At the DFT-PBEsol level, niobium nitride [Fm$\bar{3}$m] (remark: doubtful: it includes the strain energy of another functional's geometry) shows a total energy with respect to the WC structure type of 163.4 meV per atom.